bare Si(100), with buckled dimers (p(2×2)), Si atom (in SiH3; bonded to 3 H, and to Si of the surface; one of 2 alike) of reacted Si2H6 (split into 2 × SiH3 (on Si)), coverage 0.85 per nm² by HSE06 ΔSCF on r²SCAN+rVV10 geometries (remark: its lab check passed, but had no case like this; other products may be lower) -> Si 2p3/2 binding energy (referenced to the vacuum level of the adsorbate-free surface, calibrated to one measured line) 104.94 eV, XPS chemical shift of Si 2p3/2 from the substrate component 0.64 eV